Calculated properties

Within r²SCAN, SrCuAlS<sub>3</sub> [P2<sub>1</sub>/m] is found to have an average Bader charge of Sr of 1.53 e, an average Bader charge of Cu of 0.38 e, an average Bader charge of Al of 2.35 e and an average Bader charge of S of -1.42 e.